DFT results

dissociative (e,2e) reaction of gas-phase SnH2(CF3) leading to neutral SnH(CF3) and the H⁺ ion by CCSD(T)//ωB97X-D3(BJ) (remark: not checked against measurements) → 0 K thermochemical limit for the reaction 15.46 eV
gaseous ScMe2, name: dimethylscandium by ωB97M-V//ωB97X-D3(BJ) (remark: not checked against measurements) → IP_vert 6.12 eV, AIE 6.00 eV, vertical electron affinity EA_v 0.68 eV, EA (adiabatic) 0.73 eV, anion vertical detachment energy 0.73 eV
clean (110) surface of molybdenum, thiophene adsorbed, in-plane cell area 1.12 nm² by optB88-vdW//r²SCAN+rVV10 (remark: not checked against measurements) → molecular E_ads, negative for exothermic adsorption -2.47 eV
Mo at the coincidence interface of Rh(111) with β-Si3N4(0001), one solute atom per 1.56 nm², matched at 25:3 surface cells, rotated by 30°, Si3N4 strained by 2% and 2% by r²SCAN (remark: not checked against measurements; an idealized interface, with no sites tried inside the Si3N4; the host has moments that may be an artifact; includes a transfer of charge that parted faces wouldn't have) → free-surface segregation energy, solute on the Si3N4 fracture surface, referenced to a substitutional site in bulk rhodium (negative if bound) 1.97 eV
wurtzite GaN with Mg on 8.33% of the cation sites and Zr on 8.33% of the cation sites, stress-free, one quasi-random Ga40Mg4Zr4N48 cell by r²SCAN+rVV10 (remark: not checked against measurements) → longitudinal wave velocity along the c axis at constant electric displacement 7.63 km/s
α-GeSe in Pnma, Sb on Se's site, with the pure elements as reservoirs by r²SCAN+rVV10 with HSE06 band edges (remark: not checked against measurements) → midgap formation energy 1.33 eV, equilibrium charge state for a mid-gap Fermi level -1 e
gas-phase silylation Rh(CH2CHCHCH2)Cp + SiH4 → Rh(CH2CHCHCH2)(SiH3) + CpH by PBE0-D3(BJ)//ωB97X-D3(BJ) (remark: not checked against measurements; the saddle lies below the separated products; part of the path wasn't followed, so the barrier may be higher; a far lower saddle may exist) → ΔH‡ (298 K, singlet path, vs. separated reactants) 106.6 kJ mol⁻¹
(001)-oriented polar orthorhombic Hf0.5Zr0.5O2 (space group Pca2_1) between short-circuited titanium-terminated TiN(111) electrodes, cation-ordered alloy, 8 cation planes thick, rocksalt TiN coherently strained to the film, sharp interfaces, no domain walls, P with respect to cubic fluorite, nitrogen excess of 1/2 per outermost cation at the upper interface, P toward that interface by PBEsol on r²SCAN+rVV10 geometries (remark: not checked against measurements; the reference film became distorted at an interface; includes any change in the interface's reconstruction) → formation energy with respect to the stoichiometric interface and N2 at 0 K, without corrections -3.51 eV per N added
perovskite SrTiO3 with 1 Mg for Ti and 2 Ta for Ti in 4 formula units, lowest arrangement found, stress-free, space group P-1, pseudocubic axes a ≤ b ≤ c, single domain at 0 K and fixed strain by r²SCAN+rVV10 with PBEsol's Born charges and ε∞ (remark: this method missed its lab check; its symmetry isn't settled; omits the quantum motion that keeps real SrTiO3 non-polar) → relative permittivity ε_r in the a direction from the D–E chord between ±1 MV/cm 105, electric-field-induced polarisation in the a direction at 1 MV/cm 9.18 μC cm⁻², dielectric energy density under a field of 1 MV/cm applied along a 3.46 J/cm³
amorphous SiO2 with 4.1 Si-CH3 per nm², reaction HfCp(NMe2)3 → Hf(C5H5)(NMe2)2* + NMe2* (opening one of the surface's Si-O bonds; HfCp(NMe2)3 = (cyclopentadienyl)tris(dimethylamido)hafnium), 1.45 nm² cell by rev-vdW-DF2//r²SCAN+rVV10 (remark: not checked against measurements; may include the release of crowding strain; one patch of a glass that a learned potential made; the slab may have a lower form) → ΔE_r for forming the adsorbed products from the non-interacting reactants -0.21 eV
CH3N(CH2)CH2CN(CH3)CH3(ads) → CH3N(CH)CH2CN(CH3)CH3(ads) + H(ads) on the Co(0001) surface by rev-vdW-DF2 (remark: this method missed its lab check) → E_TS − E_IS, with the adsorbed reactant as initial state 0.32 eV
amorphous HfO2 film surface with an areal OH density of 6.7/nm², reaction Ru(tmm)(CO)3 → Ru(tmm)(CO)2* + CO (Ru(tmm)(CO)3 = tricarbonyl(trimethylenemethane)ruthenium) at a full inhibitor layer of trimethoxy(propyl)silane (bound by Si(nPr)(OMe)3 + H* → SiC5H13O2* + CH4O; 2.5 per nm²), less one molecule per cell,, in-plane cell area 1.19 nm² by r²SCAN+rVV10 (remark: one patch of a glass that a learned potential made) → atoms-in-molecules (AIM) charge of the reacting O atom at the transition state -1.29 e, atoms-in-molecules (AIM) charge of the reacting Ru atom at the transition state 0.87 e, atoms-in-molecules (AIM) charge of the reacting C atom at the transition state 1.19 e
pristine ruthenium (0001) substrate, C atom (bonded to 2 H, C and Ru) of intact adsorbed RuCpEt(CO)2, at a coverage of 0.99/nm² by r²SCAN ΔSCF on r²SCAN+rVV10 geometries (remark: not checked against measurements; at best metastable, as a reacted form is lower) → core-level C 1s binding-energy shift (relative to C bonded to 2 H, C and Ru in gaseous RuCpEt(CO)2, after adding the adsorbate-free surface's work function) -0.94 eV, initial-state part of the C 1s shift (relative to C bonded to 2 H, C and Ru in gaseous RuCpEt(CO)2, after adding the adsorbate-free surface's work function) 1.19 eV, final-state (screening) part of the C 1s shift (relative to C bonded to 2 H, C and Ru in gaseous RuCpEt(CO)2, after adding the adsorbate-free surface's work function) -2.13 eV
Si0.5Ge0.5(100)-2×1 with one Cl saturating the dangling bond of each dimer atom, etch step (*Si)2SiCl2 → the surface without it + SiCl2(g) (SiCl2 leaving; once the site has reacted with 1 Cl2), Si site with initial bond lengths Si–Cl 2.04 and 2.06 Å, Si–Si 2.33 and 2.33 Å, cleavage of the 2.33 Å bond, 1.22 nm² surface cell by rev-vdW-DF2//r²SCAN+rVV10 (remark: r2SCAN+rVV10 missed its lab check on desorption; includes the strain of a crowded layer; one random arrangement of the alloy) → ΔE_rxn (to separated products) 1.64 eV
rhombohedral LaAlO3 in R-3c, C on Al's site by r²SCAN with HSE06 band edges (remark: such peaks were too low in GaN; this method missed its lab check on levels) → emission peak energy for radiative hole capture in charge state 0 2.11 eV
second transition state in the aqueous cleavage of the Si-O bond of Si(OH)3-OSi(OH)3 (a cluster model of SiO2) by water (helped by H2PO4⁻), 3 further explicit waters, etchant at 1 mol/L, associative path; at this point: Si-O breaks and H transfer by ωB97M-V/SMD//B3LYP-D4 → Si-O WBO (bond to leaving group) 0.41, charge of the central Si in Knizia's intrinsic atomic orbital scheme 1.88 e, IAO charge on the leaving O -0.93 e
extra F atom at an interstitial site in a stack of amorphous HfO2 between TiN(001) electrodes, interface 1, 1.7 Å from the electrode's surface plane, 8.6×10¹³ /cm² by GGA-PBEsol (remark: one site in one model) → number of electrons transferred from the defect to the electrode (Bader) -0.43, charge state of the F atom by Bader charge partitioning -0.77 e
reaction Ni(EtCp)* → Ni(cyclo[C(CHCH3)CHCHCHCH])* + H* on Al/Ni-terminated NiAl(110) by RPBE//rev-vdW-DF2 (remark: this method puts whole depositions too far uphill) → energy of reaction with all species adsorbed separately 0.87 eV
germanium in Fd-3m, No. 227, S substituting for Ge at the (111) coherent twin boundary, net charge 0 e by r²SCAN (VASP) (remark: not checked against measurements; a lower structure may be missing) → ΔE_seg (site adjacent to the fault plane, nearest position, negative = segregation favored) -0.190 eV, Δγ per 1% of sites (dilute random solution estimate) -7.2 mJ/m²
H-capped Si(111) with H bonded 1:1 to the top-layer Si atoms, F atom (bonded to Si of the surface) of reacted NF3 (split into F2N (on Si) and F (on Si)), at a coverage of 0.87/nm² by r²SCAN+rVV10 (remark: other products may be lower) → d(F–Si_surf) 1.61 Å, vertical distance above the highest heavy atom of the adsorbate-free surface 1.5 Å
amorphous InGaZnO4 with a low mass density of 4.75 g cm⁻³, O atom (bonded to 2 In and 1 Zn; 2.55 Å from the defect) at interstitial H (charge -1; as a hydroxyl; nearest metals Zn at 2.4 Å, In at 2.7 Å, In at 2.8 Å, Zn at 2.9 Å and In at 2.9 Å) by HSE06 on r²SCAN geometries (remark: such values missed their lab check; a learned potential made the glass; metals trap two of the electrons, and in HSE06 such forms are almost never as stable as charge +1; includes a lasting rearrangement of the glass) → ¹⁷O C_Q 5.72 MHz
a Ga dangling bond (backed by two As and one O) near the interface of Al2O3 on cation-terminated In0.5Ga0.5As(001), 0.5 Å into the In0.5Ga0.5As from interface 2, the lower cation-terminated (001) face of In0.5Ga0.5As against Al2O3, total charge 0, reaction: Ga• + H2O → Ga-OH + H by r²SCAN+rVV10 (remark: one path at one site in one model; the released atom ends up bonded, not free; not checked against measurements) → transition-state energy, E_TS, with the bare neutral dangling bond and H2O in the gas phase as the energy zero 0.16 eV
TiO2 (anatase, 8 f.u.) with Y on 1 of the Ti sites and 1 H in interstitial positions, lowest-energy configuration found, zero stress, space group P1 by DD-PBE0 on r²SCAN+rVV10 geometries (remark: not checked against measurements) → calculated electronic band gap 3.78 eV
gas-phase ion-pair formation e⁻ + GaH(NEtMe) → Ga(NEtMe)⁺ + H⁻ + e⁻ by r²SCAN-D4//ωB97X-D3(BJ) (remark: not checked against measurements) → 0 K thermochemical limit for the reaction 8.01 eV